Computed values

Q: What does r2SCAN give for Ti6WO12 (R-3)?
A: The mean atomic volume is 10.3 Å³ per atom.